DFT results

orthorhombic Cu1 Nb1 O7 Se2 (space group Cmcm); PBE+D3(BJ); theoretical band gap: 0.27 eV